Calculated properties

formula; system; theory; remark; result
dissociation of adsorbed Ir(acac)(CO)2 into Ir(CO)2* and acac* on iridium(111) bearing a C2H5 precoverage of 5.0 nm⁻²; 1.61 nm² cell, acac: acetylacetonate; harmonic transition-state theory on optB88-vdW//rev-vdW-DF2; "the same calculation in rev-vdW-DF2 missed its lab check on clean surfaces' barriers; DFT didn't follow the whole path; may be too fast, as any rise to the separated fragments isn't counted"; "log₁₀ of the forward rate constant kf (s⁻¹) at 200 °C -22.6; log₁₀ of the forward rate constant kf (s⁻¹) at 300 °C -16.6; log₁₀ of the forward rate constant kf (s⁻¹) at 400 °C -12.4; log10 of the reactive sticking coefficient at 300 °C, neglecting site blocking by the layer -24.3"
CHNH* → CH* + NH* on Al-terminated NiAl(100); -; harmonic transition-state theory on RPBE//rev-vdW-DF2; -; "log₁₀ of the forward rate constant kf (s⁻¹) at 200 °C 2.5; log₁₀ of the forward rate constant kf (s⁻¹) at 300 °C 4.5; log₁₀ of the forward rate constant kf (s⁻¹) at 400 °C 5.9; log10 of the reverse rate constant in s⁻¹ at 300 °C, per site at unit coverages 1.7"
the reaction RuCl2(CO)3* → RuCl2(CO)2* + CO* on Ru(0001) precovered with 7.9 NH per nm²; 1.02 nm² cell; harmonic transition-state theory on rev-vdW-DF2; "this method missed its lab check on clean surfaces' barriers; the layer rearranges into a higher form than its reference, and a lower one may exist; the barrier may be too high, as the path starts above the reactants' lowest state; may be too fast, as any rise to the separated fragments isn't counted"; "log₁₀ of the forward rate constant kf (s⁻¹) at 200 °C 8.6; log₁₀ of the forward rate constant kf (s⁻¹) at 300 °C 9.4; log₁₀ of the forward rate constant kf (s⁻¹) at 400 °C 9.9"
reaction RhCp(CO)2* → Rh(cyclo[CCHCHCHCH])(CO)2* + H* on Rh(100); -; harmonic transition-state theory on r²SCAN+rVV10//rev-vdW-DF2; "the same calculation in rev-vdW-DF2 missed its lab check on barriers; an adsorbate's ring lies on the surface, and has nearly left its metal"; "log₁₀ of the forward rate constant kf (s⁻¹) at 200 °C 9.2; log₁₀ of the forward rate constant kf (s⁻¹) at 300 °C 9.9; log₁₀ of the forward rate constant kf (s⁻¹) at 400 °C 10.5; log10 of the reverse rate constant in s⁻¹ at 300 °C, per site at unit coverages 2.7"
reaction Mo(CH2CHCH2)Cp(CO)2* → Mo(cyclo[CCHCHCHCH])(CH2CHCH2)(CO)2* + H* on Mo(321) precovered with 1.8 CH2CHCH2 per nm²; cell cross-section 1.67 nm^2; harmonic transition-state theory on optB88-vdW//rev-vdW-DF2; "the same calculation in rev-vdW-DF2 missed its lab check on clean surfaces' barriers; the layer rearranges into a higher form than its reference, and a lower one may exist; an adsorbate's ring lies on the surface, and has nearly left its metal; the search may have missed a lower arrangement of the layer; may be too fast, as any rise to the separated fragments isn't counted"; "log₁₀ of the forward rate constant kf (s⁻¹) at 200 °C 3.6; log₁₀ of the forward rate constant kf (s⁻¹) at 300 °C 5.3; log₁₀ of the forward rate constant kf (s⁻¹) at 400 °C 6.4"
the reaction cyclo[CH2CH2CH2CHCH]* → cyclo[CH2CH2CHCHCH]* + H* on Al/Ru-terminated RuAl(110); -; harmonic transition-state theory on RPBE//rev-vdW-DF2; -; "log₁₀ of the forward rate constant kf (s⁻¹) at 200 °C 9.4; log₁₀ of the forward rate constant kf (s⁻¹) at 300 °C 10.0; log₁₀ of the forward rate constant kf (s⁻¹) at 400 °C 10.5; log10 of the reverse rate constant in s⁻¹ at 300 °C, per site at unit coverages 8.0; log10 of the reaction probability per incident gas molecule at 300 °C -5.2"
reaction SiN(C(CH3)(NCH(CH3)2))(CH(CH3)2)* → iPr-amd* + Si* on Co/Si-terminated CoSi2(110); iPr-amd: N,N'-diisopropylacetamidinate; harmonic transition-state theory on RPBE//rev-vdW-DF2; -; "log₁₀ of the forward rate constant kf (s⁻¹) at 200 °C 2.3; log₁₀ of the forward rate constant kf (s⁻¹) at 300 °C 4.1; log₁₀ of the forward rate constant kf (s⁻¹) at 400 °C 5.4; log10 of the reverse rate constant in s⁻¹ at 300 °C, per site at unit coverages 8.8"
surface reaction CF3CCHC(CF2)O* → CF2CCHC(CF2)O* + F* over θ-CuAl2(101) (Al/Cu termination); -; harmonic transition-state theory on r²SCAN+rVV10//rev-vdW-DF2; the same calculation in rev-vdW-DF2 missed its lab check on barriers; "log₁₀ of the forward rate constant kf (s⁻¹) at 200 °C 10.4; log₁₀ of the forward rate constant kf (s⁻¹) at 300 °C 10.7; log₁₀ of the forward rate constant kf (s⁻¹) at 400 °C 11.0; log10 of the reverse rate constant in s⁻¹ at 300 °C, per site at unit coverages -1.1"
decomposition of CH3CH(CH3)NCCH3* into CH3CH(CH3)NCCH2* and H* over Ni/Si-terminated NiSi(010) (lattice constants ordered b < a < c); -; harmonic transition-state theory on r²SCAN+rVV10//rev-vdW-DF2; the same calculation in rev-vdW-DF2 missed its lab check on barriers; "log₁₀ of the forward rate constant kf (s⁻¹) at 200 °C 4.4; log₁₀ of the forward rate constant kf (s⁻¹) at 300 °C 5.8; log₁₀ of the forward rate constant kf (s⁻¹) at 400 °C 6.9; log10 of the reverse rate constant in s⁻¹ at 300 °C, per site at unit coverages 4.3"
ZrI2* + H* → ZrI* + HI* on Al-terminated D0₂₃-ZrAl3(110); -; harmonic transition-state theory on rev-vdW-DF2; "this method missed its lab check on barriers; the path's real top is probably higher; only an estimate, as no saddle converged"; "log10 of the forward rate coefficient in s⁻¹ per surface site at 200 °C, for unit coverages of the reactants -7.3; log10 of the forward rate coefficient in s⁻¹ per surface site at 300 °C, for unit coverages of the reactants -3.6; log10 of the forward rate coefficient in s⁻¹ per surface site at 400 °C, for unit coverages of the reactants -0.9; log10 of the reverse rate constant in s⁻¹ at 300 °C, per site at unit coverages 13.1"
the reaction CHCHCHCHC* + O* → CCHCHCHC* + OH* on Pt(111); -; harmonic transition-state theory on rev-vdW-DF2; this method missed its lab check on barriers; "log10 of the forward rate coefficient in s⁻¹ per surface site at 200 °C, for unit coverages of the reactants 0.6; log10 of the forward rate coefficient in s⁻¹ per surface site at 300 °C, for unit coverages of the reactants 2.8; log10 of the forward rate coefficient in s⁻¹ per surface site at 400 °C, for unit coverages of the reactants 4.4; log10 of the reverse rate constant in s⁻¹ at 300 °C, per site at unit coverages 0.3"
reaction TiCpCl3* → TiCl3* + (Cp)* on Si-terminated C54-TiSi2(111) precovered with 3.7 N(CH3)2 per nm²; cell cross-section 1.36 nm^2; harmonic transition-state theory on rev-vdW-DF2; "this method missed its lab check on clean surfaces' barriers; the surface itself rearranges; the layer rearranges into a higher form than its reference, and a lower one may exist; a lower path may have been missed; only an estimate, as no saddle converged; may be too fast, as any rise to the separated fragments isn't counted"; "log₁₀ of the forward rate constant kf (s⁻¹) at 200 °C -21.9; log₁₀ of the forward rate constant kf (s⁻¹) at 300 °C -15.8; log₁₀ of the forward rate constant kf (s⁻¹) at 400 °C -11.5; log10 of the reactive sticking coefficient at 300 °C, neglecting site blocking by the layer -27.3"